Q: What does WC give for half-Heusler niobium iron antimonide?
A: The formation energy from the elements is -0.41 eV/atom.

Q: What does SevenNet-0 (machine-learned potential) give for Al₂CuAg in P3m1?
A: The K0 is 109 GPa.

Task: estimate the PBEsol result for cubic perovskite CsHgF3 in Pm-3m (at 5 GPa) (remark: doubtful).
Answer: directionally averaged hole effective mass (harmonic mean) 0.777 m_0

As measured, unstrained ZnSe (F-43m) has a band gap of 2.82 eV.
Q: What does rev-vdW-DF2 give for zinc-blende ZnSe (ε_[001] = -0.8%, uniaxial)?
A: The theoretical lowest direct bandgap is 1.026 eV.